DFT results

r2SCAN+rVV10 predicts that Ni(acac)2 adsorbed on bare NiSi(010), in the setting Pnma, whose b is the shortest axis (molecularly adsorbed at 0.44 per nm²) (remark: the thin slab distorts; the surface is metastable, as it has a lower form) has a net Bader charge on the adsorbate of -1.66 e and a work function change on adsorption of -0.88 eV.

ωB97M-V//ωB97X-D3(BJ) gives gaseous CH3CH2CHCH2CH3 (remark: not checked against measurements; the ion is at best metastable) an adiabatic electron affinity of -0.07 eV.

rev-vdW-DF2//r2SCAN+rVV10 predicts that the reaction S(surface) + 1/2 O2(g) → O(surface) + 1/2 S2(g) on monolayer MoS2 with 0.7 S per nm² replaced by O (simulation cell with a 1.40 nm² cross-section parallel to the surface) (remark: not checked against measurements) has a mean reaction energy (from zero up to this coverage) of -0.55 eV.

r2SCAN+rVV10//rev-vdW-DF2 predicts that the reaction [Al(N(CH3)2)3]2(g) + Ti(N(CH3)2)2Cl2(g) → TiAl(s) + Al(N(CH3)2)Cl2(g) + 1/2 HN(CH3)2(g) + 13/2 CH3NCH2(g) + 3 H2(g) (remark: this method missed its lab check, putting depositions too far uphill) has an electronic reaction energy of 12.81 eV, a reaction free energy with each gas at 1 bar (200 °C) of 5.00 eV, a reaction free energy with each gas at 1 bar (300 °C) of 3.62 eV and a reaction free energy with each gas at 1 bar (400 °C) of 2.24 eV.